First-principles data

Task: estimate the detailed balance with unit sticking on r2SCAN+rVV10//rev-vdW-DF2 result for CH3NCH2 adsorbed on the Mo(111) surface (remark: the same calculation in rev-vdW-DF2 missed its lab check on binding energies).
Answer: log10(kd/s⁻¹) for desorption at 200 °C -9.5, log10(kd/s⁻¹) for desorption at 300 °C -4.8 and log10(kd/s⁻¹) for desorption at 400 °C -1.5

Q: What does detailed balance with unit sticking on optB88-vdW//rev-vdW-DF2 give for SiHF3* on the Si-terminated hexagonal MoSi2(10-11) surface (remark: the same calculation in rev-vdW-DF2 missed its lab check on binding energies)?
A: The log10(kd/s⁻¹) for desorption at 200 °C is 12.3, the log10(kd/s⁻¹) for desorption at 300 °C is 12.7 and the log10(kd/s⁻¹) for desorption at 400 °C is 12.9.

Task: estimate the detailed balance with unit sticking on r2SCAN+rVV10//rev-vdW-DF2 result for O2 adsorbed on the Ru(0001) surface (remark: the same calculation in rev-vdW-DF2 missed its lab check on binding energies; some starts fell apart, so it may be short-lived).
Answer: log10(kd/s⁻¹) for desorption at 200 °C 7.7, log10(kd/s⁻¹) for desorption at 300 °C 9.1 and log10(kd/s⁻¹) for desorption at 400 °C 10.1

Q: What does detailed balance with unit sticking on RPBE//rev-vdW-DF2 give for surface-bound HF on aluminum-terminated Al3Ta(110) (remark: the same calculation in rev-vdW-DF2 missed its lab check on binding energies)?
A: The log10(kd/s⁻¹) for desorption at 200 °C is 12.2, the log10(kd/s⁻¹) for desorption at 300 °C is 12.4 and the log10(kd/s⁻¹) for desorption at 400 °C is 12.5.

Q: What does detailed balance with unit sticking on r2SCAN+rVV10//rev-vdW-DF2 give for Al(acac)(CH3)2* on Al/Rh-terminated RhAl(110) (acac: acetylacetonate) (remark: the same calculation in rev-vdW-DF2 missed its lab check on binding energies)?
A: The log10(kd/s⁻¹) for desorption at 200 °C is 1.6, the log10(kd/s⁻¹) for desorption at 300 °C is 5.1 and the log10(kd/s⁻¹) for desorption at 400 °C is 7.4.

Task: estimate the detailed balance with unit sticking on rev-vdW-DF2 result for Al/Co-terminated CoAl(110) with adsorbed CH3NCH2 (remark: this method missed its lab check on binding energies).
Answer: log10(kd/s⁻¹) for desorption at 200 °C -3.0, log10(kd/s⁻¹) for desorption at 300 °C 0.7 and log10(kd/s⁻¹) for desorption at 400 °C 3.2